With r2SCAN+rVV10 shifted to the HSE06 gap, we obtain for Br2 La1 Rb1 Te1 (Cmcm) a refractive index n along [100] at λ = 589 nm of 2.33, a b-axis refractive index at 589 nm of 2.03 and an index of refraction along c at a wavelength of 589 nm of 2.30.

Calculations on LiBa4W2N7 (P2/c) with r2SCAN shifted to the HSE06 gap yield a long-wavelength refractive index of 2.36, a high-frequency dielectric constant of 5.59, a n(589 nm) of 2.50, a long-wavelength refractive-index anisotropy of 0.079, a birefringence (λ = 589 nm) of 0.088 and an Abbe value of 13.

Calculations on Pd2 Sn1 Te3 (P-3m1) with r2SCAN+rVV10 yield an atomic volume of 24 Å3/atom.

Calculations on K3 O14 V5 (P31m) with r2SCAN + spin-orbit coupling yield a hole-band spin splitting of 0.00 meV and a spin-orbit-induced spin splitting in the conduction band of 0.00 meV.

With r²SCAN, we obtain for Cs1 Cu2 H3 (Cmcm) a 5p orbital population per Cs atom (occupied states) of 6.0, a VBM-referenced center of mass of the occupied Cs 5p partial DOS of -9.20 eV, a 3d orbital population per Cu atom (occupied states) of 9.8, a VBM-referenced center of mass of the occupied Cu 3d partial DOS of -2.23 eV, a 1s orbital population per H atom (occupied states) of 1.4 and a VBM-referenced center of mass of the occupied H 1s partial DOS of -4.50 eV.

With r2SCAN + spin-orbit coupling, we obtain for Al2 Cr1 Pd1 (P4/mmm) a magnetocrystalline anisotropy constant of -0.27 MJ/m³ and an E_MCA of -0.099 meV per magnetic atom.

Calculations on C7H7BrSe (Pna21) with r2SCAN+rVV10 yield a VBM-referenced center of mass of the occupied Br 4p partial DOS of -3.05 eV.

Calculations on Ba5 Ga1 Mg4 (P4/mmm) with r²SCAN yield a nearest-neighbour Ba–Ga distance of 3.56 Å and a nearest-neighbour Ba–Mg distance of 3.76 Å.